First-principles data

At the PBE0-D3(BJ)//ωB97X-D3(BJ) level, ion-pair production in the gas phase (e + CrOCl₄ → CrOCl₃⁺ + Cl⁻ + e) (remark: not checked against measurements; the double hybrid and the other functionals disagree) shows a thermodynamic threshold (T = 0 K) of 7.28 eV.
According to HSE06 on r²SCAN+rVV10 geometries, C in place of N at the 180° domain wall on (10-10) in wurtzite AlN (the zigzag inversion boundary IDB*, at -2% biaxial strain across the polar axis, charge -1, one defect per 92 Å² of wall) (remark: not checked against measurements; uncorrected for its images' field, which can attract the wall) has a domain-wall binding energy of the defect (positive = bound) of 0.036 eV and an energy difference between the two domains (absolute value) of 0.000 eV.
According to HSE06 on r²SCAN+rVV10 geometries, wurtzite Al₀.₇₅Sc₀.₂₅N with 8.33% Lu on the cation sublattice (zero stress, single Al₃₂Sc₁₂Lu₄N₄₈ SQS, lowest-energy unconstrained switching path found, 48 f.u. reversed) (remark: not checked against measurements) has an energy barrier for polarization reversal of 62.4 meV per formula unit.
According to LAK on r²SCAN geometries, an O atom (neighbours Zn at 1.96 Å (which has 3 O), In at 2.12 Å (5 O), Zn at 2.20 Å (4 O), In at 2.24 Å (6 O); 2.62 Å from the defect) at an O vacancy (charge +1; the missing O was bonded to 4 Zn; nearest metals Zn at 1.7 Å, Zn at 2.0 Å, Zn at 2.4 Å, Zn at 2.5 Å and Zn at 3.4 Å) in amorphous In-Zn oxide (In:Zn = 1:3) (remark: not checked against measurements; a learned potential made the glass; this form is never the stable one in HSE06) has an A_iso(¹⁷O) of -54.0 MHz, an oxygen-17 principal hyperfine parameter A of smallest magnitude of -47.5 MHz, a principal ¹⁷O hyperfine coupling constant of intermediate magnitude of -47.7 MHz and a largest-magnitude principal value of the ¹⁷O hyperfine tensor of -66.9 MHz.
At the HSE06 hybrid DFT level, Mg_Si in β-Si₃N₄ (spin-polarized, total moment 2 μB at charge state 0 and 1 μB at charge state -1) (remark: such values missed their lab check) shows an effective phonon energy at charge 0, 0/-1 configuration coordinate of 54 meV, an energy released on relaxing charge state -1 from the equilibrium geometry of charge state 0 to its own of 0.80 eV, a HR factor, q = -1, starting at the q = 0 geometry of 10, an effective phonon energy at charge -1, 0/-1 configuration coordinate of 69 meV and an emission linewidth at 0 K for electron capture by the 0 charge state of 0.64 eV.
At the r²SCAN+rVV10 level, BuPO3H2 adsorbed on W(110), with half a layer of O in threefold hollows (2×1) (molecular adsorption, coverage 0.59 nm⁻²) shows a q_ads (Bader, net) of 0.08 e and a change in surface work function due to the adsorbate of -0.82 eV.
At the a collision-limit estimate on PBE0-D3(BJ) level, the gas-phase reaction ZrCp(NEtMe)3 → ZrCp(NEtMe)2 + NEtMe (remark: not checked against measurements) shows a log10 of an upper bound on the high-pressure rate constant in s⁻¹ at 200 °C of -15.5, a log10 of an upper bound on the high-pressure rate constant in s⁻¹ at 300 °C of -9.3 and a log10 of an upper bound on the high-pressure rate constant in s⁻¹ at 400 °C of -4.9.
At the r²SCAN+rVV10 level, a free-standing (100) slab of antipolar orthorhombic (Pbca) ZrO₂ with 6 cation layers (indexed using lattice constants 10.1 × 5.3 × 5.1 Å, O-to-N exchange, 1 × (3 O out, 2 N in) per face per lateral cell of 27 Å²) (remark: not checked against measurements) shows an E_surf (mean of both faces, relative to the crystal and free NH3 and H2O at 0 K) of 5.1 J/m2, an energy with respect to the bulk monoclinic (P21/c) phase and isolated NH₃ and H₂O molecules at 0 K of 1451.6 meV per cation, a bulk energy difference ΔE, parent phase minus monoclinic (P21/c) phase of 21.0 meV per cation, a formation energy from the clean slab per 2 N substituted for 3 O (NH₃ consumed, H₂O released, negative if exothermic) of 5.046 eV, a magnitude of the vacuum-level step across the film of 0.00 eV and an ionisation energy change ΔIE from the bare film (bulk band-edge reference, two-face average) of -1.64 eV.